{"compound": "ZnAlPS", "space_group": "R3m", "system": "Ga substituting for Zn, 1 in 16", "method": "DFT-r2SCAN", "lattice constant a [Å]": 3.848, "lattice constant c [Å]": 18.76, "change in volume per atom [%]": 0.070}
{"compound": "Sn3HgSbAs", "space_group": "P2_1/m", "system": "(100) surface, 8.7 Å slab", "method": "DFT-HSE06", "work function [eV]": 4.14}
{"compound": "Ta2Ni5", "space_group": "C2/c", "system": "neutral Ni vacancy (11-fold site), 28-atom cell, Ni-rich", "method": "DFT-r2SCAN", "formation energy [eV]": 1.73}
{"compound": "NbCuSn", "space_group": "Pnma", "system": "(010) surface, 7.8 Å film", "method": "r²SCAN+D3(BJ)-ATM", "work function [eV]": 4.26}
{"compound": "Be6SeS5", "space_group": "P31m", "method": "sX-LDA", "calculated band gap [eV]": 4.06}
{"compound": "Ba3Hg10In", "space_group": "C2/m", "system": "neutral Ba vacancy (18-fold site), 28-atom cell", "method": "DFT-r2SCAN", "mean outward shift of the defect site's first shell of neighbours [Å]": -0.031, "largest shift of a host atom [Å]": 0.137}
{"compound": "Ga4BaO7", "space_group": "P6_3/m", "method": "DFT-r2SCAN", "volume [Å³/atom]": 12.8}
{"compound": "Au2PtY", "space_group": "I-4m2", "system": "neutral antisite Y on the Au sublattice (site 2 of 2), pure-element reservoirs, 36-atom supercell", "method": "DFT-r2SCAN", "formation energy [eV]": -0.22}
{"compound": "Ba5P4", "space_group": "Cmce", "system": "(001) surface, 16.7 Å slab", "method": "DFT-r2SCAN", "surface energy [J/m2]": 0.44}
{"compound": "BaMo2O6", "space_group": "C2/m", "method": "PBEsol+DMFT", "calculated band gap [eV]": 1.26}
{"compound": "Cu2ScYO2Se2", "space_group": "P4mm", "system": "Ca at the Y position, 1/4 substitution", "method": "DFT-PBEsol", "substitution energy [eV]": 1.39}
{"compound": "Li2O", "space_group": "P4_2/mnm", "system": "(110) surface, 12.1 Å slab", "method": "DFT-PBEsol", "surface energy [J/m2]": 0.72}